{"compound": "GaBPSb", "space_group": "P3m1", "method": "DD-RSH-CAM", "calculated width of the largest electronic gap close to EF [eV]": 1.347, "calculated gap between the highest occupied and lowest unoccupied levels [eV]": 1.347}